Computed values

Task: estimate the rVV10 result for AlS (Fmm2, no. 42).
Answer: lowest zone-centre optic mode frequency (negative when imaginary) 84.75 cm⁻¹

Q: What does PET-OMat-S (machine-learned potential) give for Li₉NTe₃ (Pm-3m, no. 221)?
A: The lowest zone-centre optic mode frequency (negative when imaginary) is 88.33 cm⁻¹.

Task: estimate the optPBE-vdW result for IrSF (P3m1) (at 2 GPa).
Answer: lowest zone-centre optic mode frequency (negative when imaginary) 223.4 cm⁻¹

Task: estimate the PET-OMat-S (machine-learned potential) result for Zr₃MoCu₂ (P4/mmm, no. 123).
Answer: lowest zone-centre optic mode frequency (negative when imaginary) 62.77 cm⁻¹

Task: estimate the PET-OMAD-S+D3(BJ) (machine-learned potential) result for Li2ZrI6 (R-3).
Answer: lowest zone-centre optic mode frequency (negative when imaginary) 55.87 cm⁻¹

Q: What does PBEsol give for Ni₂PtMn (P4/mmm, no. 123) (keeping the Ni₂PtPd lattice)?
A: The lowest zone-centre optic mode frequency (negative when imaginary) is 139.1 cm⁻¹.

Q: What does HSE06 give for Ba₂Ca₂SiGeO₈ (Pm, no. 6)?
A: The lowest zone-centre optic mode frequency (negative when imaginary) is 16.24 cm⁻¹.

Q: What does PBEsol give for ScSbNi₂O₆ (R3, no. 146) (-1.5% (11-20) biaxial strain) (remark: not the ground state)?
A: The lowest zone-centre optic mode frequency (negative when imaginary) is 168.5 cm⁻¹.

Q: What does r2SCAN give for Pb₃SnS₄ (R-3m, no. 166) ((0001) biaxial strain, ε∥ = +2.4%, ε⊥ = 0)?
A: The lowest zone-centre optic mode frequency (negative when imaginary) is -81.67 cm⁻¹.

Task: estimate the HSE06 result for RhCu₂In (P4/mmm, no. 123).
Answer: lowest zone-centre optic mode frequency (negative when imaginary) 123.8 cm⁻¹

Q: What does r2SCAN give for PbB₂HfO₆ (R-3, no. 148)?
A: The lowest zone-centre optic mode frequency (negative when imaginary) is 71.01 cm⁻¹.

Q: What does MACE-MPA-0+D3(BJ) (machine-learned potential) give for CsPdO₆I (P312, no. 149)?
A: The lowest zone-centre optic mode frequency (negative when imaginary) is 19.08 cm⁻¹.

Task: estimate the PBEsol result for Ba2IrNiO6 (Fm-3m).
Answer: lowest zone-centre optic mode frequency (negative when imaginary) 121.8 cm⁻¹

Q: What does PBEsol give for Cu₄Sn (I4/m, no. 87) (+0.8% (001) biaxial strain)?
A: The lowest zone-centre optic mode frequency (negative when imaginary) is 102.2 cm⁻¹.

Q: What does PET-OMat-S (machine-learned potential) give for YAu2Tl (Fm-3m)?
A: The lowest zone-centre optic mode frequency (negative when imaginary) is 56.92 cm⁻¹.

Q: What does PET-OMAD-S (machine-learned potential) give for Hf4ZnGeC2 (P-6m2)?
A: The lowest zone-centre optic mode frequency (negative when imaginary) is 47.67 cm⁻¹.

Q: What does PBEsol give for BaYZn2Ge2 (P-3m1)?
A: The lowest zone-centre optic mode frequency (negative when imaginary) is 57.56 cm⁻¹, the ρph(300 K) in the ab plane is 50.38 μΩ-cm, the phonon contribution to the c-axis resistivity at room temperature is 190.5 μΩ-cm, the total EPC strength λ is 0.639 and the electronic mean free path ℓ at room temperature is 2.858 nm.

Task: estimate the PET-MAD-S 1.6 (machine-learned potential) result for NiAs-type SnCu (P63/mmc) (+2% biaxial strain in the (0001) plane).
Answer: lowest zone-centre optic mode frequency (negative when imaginary) 92.48 cm⁻¹

Q: What does MACE-MPA-0 (machine-learned potential) give for RhAs (P6₃/mmc, no. 194)?
A: The lowest zone-centre optic mode frequency (negative when imaginary) is 68.47 cm⁻¹.

Q: What does PET-OMAD-S (machine-learned potential) give for MgCoGe (P4/nmm, no. 129) (-0.75% (001) biaxial strain)?
A: The lowest zone-centre optic mode frequency (negative when imaginary) is 139.4 cm⁻¹.

Task: estimate the r2SCAN result for InGa2P2As (I-4m2) (at 2 GPa).
Answer: lowest zone-centre optic mode frequency (negative when imaginary) 73.60 cm⁻¹, direction-averaged lattice contribution to the thermal conductivity at room temperature 38.66 W/(m·K), κ_lat ⊥ c at room temperature 41.87 W/(m·K) and average lattice thermal conductivity of the isotopically pure crystal at room temperature 39.47 W/(m·K)

Q: What does r2SCAN give for NbGa (Cmcm, no. 63)?
A: The lowest zone-centre optic mode frequency (negative when imaginary) is 94.23 cm⁻¹.

Task: estimate the HSE06 result for YLuAgO2 (I4mm).
Answer: lowest zone-centre optic mode frequency (negative when imaginary) 67.99 cm⁻¹

Task: estimate the r2SCAN result for SrPb₃S₄ (Cmmm, no. 65).
Answer: lowest zone-centre optic mode frequency (negative when imaginary) 27.61 cm⁻¹

Task: estimate the MACE-MPA-0 (machine-learned potential) result for Cu₃N (Pm-3m, no. 221) (-1.5% [111] uniaxial strain).
Answer: lowest zone-centre optic mode frequency (negative when imaginary) 85.96 cm⁻¹

Q: What does PBEsol give for antifluorite Mg₂Si?
A: The lowest zone-centre optic mode frequency (negative when imaginary) is 260.2 cm⁻¹.

Task: estimate the PET-OMat-S (machine-learned potential) result for MgCu2SiTe4 (I-42m).
Answer: lowest zone-centre optic mode frequency (negative when imaginary) 46.68 cm⁻¹

Q: What does r2SCAN give for HfZnBi (I4/mmm)?
A: The lowest zone-centre optic mode frequency (negative when imaginary) is 63.24 cm⁻¹.

Task: estimate the PET-OMat-S (machine-learned potential) result for Y4FeRuNi2 (I4/mmm) (-2.25% biaxial strain in the (110) plane, other dimensions held).
Answer: lowest zone-centre optic mode frequency (negative when imaginary) 85.80 cm⁻¹

Task: estimate the PET-OMat-S (machine-learned potential) result for CdHgZnSe₃ (Cm, no. 8).
Answer: lowest zone-centre optic mode frequency (negative when imaginary) 30.82 cm⁻¹, direction-averaged lattice contribution to the thermal conductivity at room temperature 1.865 W/(m·K) and average lattice thermal conductivity of the isotopically pure crystal at room temperature 1.876 W/(m·K)

Q: What does PBEsol give for LiMgLaPd₂ (I-4m2, no. 119) (+1.6% [100] uniaxial strain)?
A: The lowest zone-centre optic mode frequency (negative when imaginary) is 79.16 cm⁻¹.

Q: What does r2SCAN give for Ti2Ru3P2 (R3m)?
A: The lowest zone-centre optic mode frequency (negative when imaginary) is 146.0 cm⁻¹.